Simulation summary

| compound | symmetry | functional | result |
|---|---|---|---|
| HfCrAl4 | #51 | DFT-HSE06 | computed E_gap 0.0 eV |
| YIr2P2 | #129 | r2SCAN+D3(BJ)-ATM | volume 16 Å³/atom |